Simulation summary

With HLE17, we obtain for Mo4GeSn3 (P-6m2) a density of states within about 0.2 eV of the Fermi energy of 0.758 states/eV per atom.

Calculations on MnRu2Bi (Fm-3m) with hybrid DFT (HSE06) yield a density of states within about 0.2 eV of the Fermi energy of 0.311 states/eV per atom, a spin polarisation near the Fermi level of 50.07 %, a Voigt–Reuss–Hill shear modulus of 97.63 GPa, an aggregate Young's modulus Y (VRH) of 249.2 GPa, a C11 of 305.3 GPa and a C12 of 126.1 GPa.

Calculations on Dy2CN2O2 (P-3m1) (using the La2CN2O2 cell parameters) with MS0 yield a density of states within about 0.2 eV of the Fermi energy of 1.441 states/eV per atom, a spin polarisation near the Fermi level of -100 % and a highest spin magnetic moment among all atomic sites of 4.721 Bohr magnetons.

Calculations on Co3PtN (Pm-3m) ((001) plane strained biaxially by +2%) with LDA (VWN) yield a density of states within about 0.2 eV of the Fermi energy of 1.139 states/eV per atom, a spin polarisation near the Fermi level of -65.55 % and a highest spin magnetic moment among all atomic sites of 1.533 Bohr magnetons.

With hybrid DFT (HSE06), we obtain for Ti2AgAl3 (P3m1) a density of states within about 0.2 eV of the Fermi energy of 0.449 states/eV per atom, a Voigt–Reuss–Hill shear modulus of 44.84 GPa, an aggregate Young's modulus Y (VRH) of 117.6 GPa, a C11 of 158.9 GPa, a C12 of 87.42 GPa and a C13 of 51.55 GPa.

With GFN1-xTB (tight binding), we obtain for TiPt2S2Se4 (P3m1) (remark: doubtful: it relaxed to a cell whose proportions differ from the given one's by over 8%) a density of states within about 0.2 eV of the Fermi energy of 1.160 states/eV per atom.

Calculations on Ru2CoCu (R-3m) with DFT-PBEsol yield a density of states within about 0.2 eV of the Fermi energy of 1.058 states/eV per atom, a mean Fermi speed of 3.759 10⁵ m/s, a spin polarisation near the Fermi level of 5.40 %, a Voigt–Reuss–Hill shear modulus of 133.2 GPa, an aggregate Young's modulus Y (VRH) of 341.8 GPa and a C11 of 494.1 GPa.

With WC, we obtain for Au2Ge2BiSb (Pm) (+1% uniaxial deformation along [001]) a density of states within about 0.2 eV of the Fermi energy of 0.460 states/eV per atom.

Calculations on Ti4GeC2S (P-6m2) with DFT (LDA) yield a density of states within about 0.2 eV of the Fermi energy of 0.363 states/eV per atom.

Calculations on B2 AuZn with hybrid DFT (HSE06) yield a density of states within about 0.2 eV of the Fermi energy of 0.197 states/eV per atom and a mean Fermi speed of 18.11 10⁵ m/s.

With DFT-PBEsol, we obtain for TiPtCu4 (F-43m) a density of states within about 0.2 eV of the Fermi energy of 0.414 states/eV per atom, a Voigt–Reuss–Hill shear modulus of 77.87 GPa, an aggregate Young's modulus Y (VRH) of 206.0 GPa, a C11 of 303.3 GPa, a C12 of 138.4 GPa and a C44 of 74.97 GPa.

Calculations on Fe2Si (P-3m1) (-0.5% biaxial strain in the (0001) plane) with DFT (LDA) yield a density of states within about 0.2 eV of the Fermi energy of 0.697 states/eV per atom, a spin polarisation near the Fermi level of 31.43 %, a highest spin magnetic moment among all atomic sites of 2.346 Bohr magnetons, a strain energy Es of 0.953 meV atom⁻¹ and a mean in-plane stress σ∥ (positive = tensile) of -2.879 GPa.